Within MACE-MPA-0 (machine-learned potential), RuFeIr4 in Pmmm is found to have a bulk modulus of 348 GPa.